Simulation summary

| crystal | symmetry | case | theory | computed widest gap in the density of states around E_F [eV] | computed electronic gap between occupied and empty levels [eV] |
|---|---|---|---|---|---|
| S1 Se3 W2 | P3m1 | Sb substitutional on Se (site 2 of 3), 1 out of 12 | HSE06 | 1.005 | 0.000 |